formula; functional; result
SiHMe(N1CCC1)2, 150 °C; our DFT code (PBE-D3); "reaction energy on oxide -0.64 eV; log10 of the selectivity for oxide 7.19; log10 of the exposure that coats the hole, in Pa·s 2.34; log10 of the slower surface's coated share -6.66"
N,N,1,1-tetramethylgermanamine (200 °C); PySCF (B3LYP, small basis); "reaction energy on oxide -0.54 eV; log10 of the exposure that coats the hole, in Pa·s 4.38; log10 of the slower surface's coated share -10.4"
B(SMe)3 at 120 °C; PySCF (B3LYP, small basis); "reaction energy on oxide -0.50 eV; log10 of the selectivity for oxide 0.06"
BMe(CF3)(SMe), 300 °C; our DFT code (PBE-D3); "reaction energy on oxide -0.36 eV; log10 of the selectivity for oxide -0.58; log10 of the exposure that coats the hole, in Pa·s 2.11; log10 of the slower surface's coated share -0.20"
TDMAT at 150 °C; our DFT code (PBE-D3); "reaction energy on oxide -0.97 eV; log10 of the selectivity for oxide 3.97; log10 of the slower surface's coated share -2.27"
B(SCC(F)(F)F)3, 450 °C; B3LYP-D3(BJ); reaction energy on oxide -0.68 eV
GeH(OEt)3, 200 °C; our DFT code (PBE-D3); "reaction energy on oxide -0.15 eV; log10 of the selectivity for oxide 1.25; log10 of the exposure that coats the hole, in Pa·s 5.22; log10 of the slower surface's coated share -0.80"
SiH2(NMe2)2, 150 °C; our DFT code (PBE-D3); "reaction energy on oxide -0.59 eV; log10 of the selectivity for oxide 6.14; log10 of the slower surface's coated share -5.65"
GeHF2(NEt2), 450 °C; PySCF (B3LYP, small basis); "reaction energy on oxide -0.38 eV; log10 of the selectivity for oxide 1.83; log10 of the exposure that coats the hole, in Pa·s 3.55"
BMe2(SC(C)(C)C), 150 °C; our DFT code (PBE-D3); "reaction energy on oxide -0.51 eV; log10 of the selectivity for oxide -0.08; log10 of the exposure that coats the hole, in Pa·s 4.91; log10 of the slower surface's coated share -0.04"
BCl₃ molecule at 200 °C; B3LYP-D3(BJ); reaction energy on oxide -0.72 eV
B(iPr)(SMe)2, 250 °C; our DFT code (PBE-D3); "reaction energy on oxide -0.43 eV; log10 of the selectivity for oxide -0.26"